First-principles data

DFT (LDA) run on orthorhombic osmium diboride finished: mean density of states in a window of roughly ±0.4 eV centred on EF = 0.223 states/eV per atom
optB86b-vdW run on Pd5Co4Fe3 (space group No. 47), at the lattice parameters of Fe3Co4Ni5 finished: mean density of states in a window of roughly ±0.4 eV centred on EF = 0.869 states/eV per atom, spin polarisation in the vicinity of the Fermi level = -36.89 %, largest atomic spin magnetic moment = 2.797 μ_B
PBE+D3(BJ) run on ReMoW2S8 (space group No. 6) finished: mean density of states in a window of roughly ±0.4 eV centred on EF = 0.312 states/eV per atom
DFT (r2SCAN) run on Ir3RhO8 (space group No. 10) finished: mean density of states in a window of roughly ±0.4 eV centred on EF = 0.493 states/eV per atom